r2SCAN+rVV10 run on amorphous Ge32S48Te20 (remark: a learned potential made the glass) finished: constant-volume specific heat (harmonic approximation, 100 K) = 0.225 J/(g K), constant-volume specific heat (harmonic approximation, 150 K) = 0.284 J/(g K), constant-volume specific heat (harmonic approximation, 200 K) = 0.318 J/(g K), constant-volume specific heat (harmonic approximation, 250 K) = 0.340 J/(g K), constant-volume specific heat (harmonic approximation, 300 K) = 0.353 J/(g K), constant-volume specific heat (harmonic approximation, 400 K) = 0.367 J/(g K)
r2SCAN+rVV10 run on a-Ta2O5-Ga2O3-Bi2O3 (molar ratio 52:26:22) (remark: a learned potential made the glass) finished: constant-volume specific heat (harmonic approximation, 500 K) = 0.351 J/(g K), constant-volume specific heat (harmonic approximation, 600 K) = 0.363 J/(g K)
r2SCAN+rVV10 run on a-Te47As31Ge22 (remark: a learned potential made the glass) finished: constant-volume specific heat (harmonic approximation, 500 K) = 0.248 J/(g K), constant-volume specific heat (harmonic approximation, 600 K) = 0.249 J/(g K)
r2SCAN run on Ni44Au31B18P7 amorphous alloy (remark: a learned potential made the glass) finished: constant-volume specific heat (harmonic approximation, 100 K) = 0.153 J/(g K), constant-volume specific heat (harmonic approximation, 150 K) = 0.193 J/(g K), constant-volume specific heat (harmonic approximation, 200 K) = 0.217 J/(g K), constant-volume specific heat (harmonic approximation, 250 K) = 0.232 J/(g K), constant-volume specific heat (harmonic approximation, 300 K) = 0.242 J/(g K), constant-volume specific heat (harmonic approximation, 400 K) = 0.254 J/(g K)
r2SCAN+rVV10 run on a-Ge35Te26Se21Ga18 (remark: a learned potential made the glass) finished: constant-volume specific heat (harmonic approximation, 500 K) = 0.280 J/(g K), constant-volume specific heat (harmonic approximation, 600 K) = 0.281 J/(g K)
r2SCAN+rVV10 run on a-Te63Si32Se5 (remark: a learned potential made the glass) finished: constant-volume specific heat (harmonic approximation, 500 K) = 0.259 J/(g K), constant-volume specific heat (harmonic approximation, 600 K) = 0.262 J/(g K)
r2SCAN+rVV10 run on amorphous Si₂₇Al₁₁.₆O₄₁.₈N₁₉.₇ (remark: a learned potential made the glass) finished: constant-volume specific heat (harmonic approximation, 500 K) = 0.978 J/(g K), constant-volume specific heat (harmonic approximation, 600 K) = 1.04 J/(g K)
r2SCAN+rVV10 run on amorphous Si88Al12 oxide (remark: a learned potential made the glass; the cells have voids) finished: constant-volume specific heat (harmonic approximation, 100 K) = 0.259 J/(g K), constant-volume specific heat (harmonic approximation, 150 K) = 0.411 J/(g K), constant-volume specific heat (harmonic approximation, 200 K) = 0.540 J/(g K), constant-volume specific heat (harmonic approximation, 250 K) = 0.648 J/(g K), constant-volume specific heat (harmonic approximation, 300 K) = 0.739 J/(g K), constant-volume specific heat (harmonic approximation, 400 K) = 0.878 J/(g K)